Computed values

Calculations on CuAuTa6 (Pm-3, no. 200) with SevenNet-l3i5 (machine-learned potential) yield a lowest zone-centre optic mode frequency (negative when imaginary) of 63.04 cm-1.
With PBE+D3(BJ), we obtain for GaInSSe (P-6m2, no. 187) ((0001) biaxial strain, ε = +1%) a mean atomic volume of 25.4 Å^3/atom.